DFT (PBEsol) gives orthorhombic Al$_3$PAs$_2$ [Imm2] (at the lattice parameters of Ga$_3$PAs$_2$) a harmonic mean of the directional hole effective masses of 0.319 m0.
r2SCAN meta-GGA gives HfWO5 [Amm2] (remark: doubtful: the gap is so narrow that the bands may be inverted) a harmonic mean of the directional hole effective masses of 2.844 m0.
DFT (PBEsol) gives rhombohedral Zn$_2$Mg$_3$O$_5$ [R-3m] a harmonic mean of the directional hole effective masses of 1.087 m0.
GLLB-SC predicts that YAl3O6 [R3] (+0.8% uniaxial strain along [0001]) (remark: doubtful) has a harmonic mean of the directional hole effective masses of 1.238 m0.
LDA (VWN) predicts that rhombohedral ZrSiC$_2$ [R3m] has a harmonic mean of the directional hole effective masses of 0.747 m0.
AM05 gives hexagonal AlScIn$_2$O$_6$ [P-6m2] (remark: doubtful) a harmonic mean of the directional hole effective masses of 1.957 m0.
PBE+D3 gives rhombohedral Cd$_5$S$_3$Se$_2$ [R3m] (biaxially strained by -1.5% in the (11-20) plane) a harmonic mean of the directional hole effective masses of 0.257 m0.
LDA (VWN) gives tetragonal PbMgO$_2$ [P4mm] a harmonic mean of the directional hole effective masses of 1.139 m0.